DFT results

Calculations on a Si atom (bonded to 1 H at 1.70 Å, 3 Si at 2.32 to 2.33 Å and 1 Ge at 2.56 Å; bonded to the added H; 7.7 Å into the Si0.75Ge0.25 from the interface) at interstitial H (charge -1; 8.7 Å into the Si0.75Ge0.25 from the interface) in a stack of SiO2 on Si0.75Ge0.25(001) strained to Si with HSE06 ΔSCF (remark: atoms' shifts narrowly missed their lab check; one small model of the interface; the alloy is an ordered stand-in; the frozen core made Si's shifts 12% too large in test molecules) yield a defect-induced shift in the Si 2p binding energy of the same atom of -0.49 eV.
With r²SCAN on HSE06 geometries, we obtain for B on Al's site next to interstitial N in wurtzite AlN (P63mc) (charge +2, spin 1/2, about Cs symmetry, nucleus: N with 2 N at 1.40 to 1.41 Å and 1 B at 1.45 Å, part of the defect and with the most spin) a CQ(¹⁴N) of 4.23 MHz and an atomic spin population (Voronoi partitioning) of 0.545 electrons.